DFT results

Compound, Symmetry, Case, Method, Calculated E_g [eV], expt.
wurtzite InN, P63mc, "(11-20) surface, 3.6 Å film", B3LYP, 2.25, bulk InN (P63mc): band gap = 0.7 eV (approximate)